Calculated properties

When YSiBO5 (P21/c) is calculated with hybrid DFT (HSE06), the theoretical least direct gap is 7.40 eV.
We ran hybrid DFT (HSE06) on Ba2Nb2NiO9Sr (#164) and found that its theoretical band gap is 4.20 eV.
We ran DFT (r2SCAN) on ClF35HP7 (#38) and found that its electronic permittivity by r2SCAN is 1.78.
When the (21-30) surface of wurtzite CdSe (P63mc) is calculated with r2SCAN+rVV10, the surface energy is 0.44 J/m2.